DFT results

Task: estimate the SOGGA11 result for neutral antisite Zr on the Sn sublattice (site 3 of 5) in Sn5Ni5Zr4Sc in R3m (45-atom cell, from the pure elements) (remark: doubtful: it includes the strain energy of another functional's geometry).
Answer: defect formation energy 3.0 eV

Q: What does HSE06 give for a neutral H interstitial in ScRuRh2B in P4/mmm (30-atom cell)?
A: The density of states within about 0.4 eV of the Fermi level is 0.356 states/eV per atom.

Task: estimate the r²SCAN result for the (11-20) surface of GaInSc4N2 in P-6m2 (6.4 Å film).
Answer: work function 3.0 eV

Q: What does r²SCAN give for the (010) surface of Sn2AgSe3 in Immm (5.7 Å film)?
A: The mean distance to the nearest neighbour is 2.733 Å, the distance between the film's outermost nuclei is 3.676 Å and the shortest distance between two atoms is 2.687 Å.

Q: What does PET-OMat-S (machine-learned potential) give for a Pt atom occupying an Al lattice site in fluorite-type Al2Au (1 in 16)?
A: The substitution energy is 0.6 eV.

Q: What does r²SCAN+SOC give for scheelite-type MoEuO4?
A: The largest spin moment on one atom is 6.332 μB and the largest orbital moment on one atom, in size is 0.390 μB.

Task: estimate the r²SCAN result for a Zr atom occupying a vanadium lattice site in MnVRb2F6 in Fm-3m (1 in 4).
Answer: lattice constant a 8.476 Å and change in volume per atom 2.720 %

Q: What does GGA-PBEsol give for a neutral Co monovacancy (site 3 of 13) in PdCo13 in Cm (42-atom cell)?
A: The mean outward shift of the defect site's first shell of neighbours is -0.026 Å and the largest shift of a host atom is 0.051 Å.